Calculated properties

crystal  space group  case  functional  remark  surface formation energy [J m⁻²]
Pd2Au3Sn2  C2/m  (001) surface, 7.7 Å film  HSE  doubtful: it includes the strain energy of another functional's geometry  1.00
Sb5Se5S2(1 0 0) slab  C2/m, monoclinic  19.7 Å thick film  PET-OMat-S (machine-learned potential)  -  0.22
Ga3N2P  P3m1  (11-20) surface, 8.5 Å film  SevenNet-0 (machine-learned potential)  -  0.38
CsCo2S2  I4/mmm  (101) surface, 10.7 Å film  BLYP  doubtful: it includes the strain energy of another functional's geometry  0.36
L12 TiPd3  Pm-3m  (311) surface, 4.7 Å film  PET-OMat-S (machine-learned potential)  -  1.70
PtCo2(1 0 0) slab  Pnma, orthorhombic  7.7 Å thick film  HSE03  doubtful: it includes the strain energy of another functional's geometry  1.98
GaIn3N4(11-20) slab  R-3m, rhombohedral  6.4 Å thick film  vdW-DF2  doubtful: it includes the strain energy of another functional's geometry  0.81
La2CoCuO6  R-3  (11-20) surface, 8.2 Å film  SevenNet-l3i5 (machine-learned potential)  -  0.53
PtCuCaGe2(1 0 0) slab  I-4m2, tetragonal  6.3 Å thick film  rev-vdW-DF2  doubtful: it includes the strain energy of another functional's geometry  1.11
Rh4FeSi2(0001) slab  R-3m, rhombohedral  13.3 Å thick film  HSE  doubtful: it includes the strain energy of another functional's geometry  1.80
CuPt3Sc3Ge2(10-10) slab  P-62m, hexagonal  22.7 Å thick film  HISS  doubtful: it includes the strain energy of another functional's geometry  1.96
Ta2CN  Cmc21  (110) surface, 8.2 Å film  r²SCAN  -  2.91